DFT results

crystal	space group	method	long-wavelength index of refraction	ion-clamped dielectric constant	589 nm refractive index	long-wavelength refractive-index anisotropy	birefringence (λ = 589 nm)	reciprocal dispersive power
Co2MgSrF8	P2/m, No. 10	r2SCAN+U shifted to the HSE06 gap	1.47	2.17	1.48	0.032	0.034	81